{"compound": "loss of Cl⁺ from gas-phase SiCl₂(NH₂)₂⁺ leaving neutral SiCl(NH₂)₂", "method": "ωB97M-V//ωB97X-D3(BJ)", "remark": "not checked against measurements", "dissociation energy at 0 K [eV]": 8.57}